DFT results

| compound | symmetry | system | theory | ionization potential (IP) [eV] |
|---|---|---|---|---|
| Sc<sub>2</sub>SeTe<sub>2</sub> | R-3m | two-dimensional crystal, 1L | optB86b-vdW | 5.34 |
| Ge4Si | C2/m | (001) surface, 5.5 Å film, hydrogen-capped | HSE06@PBE | 5.58 |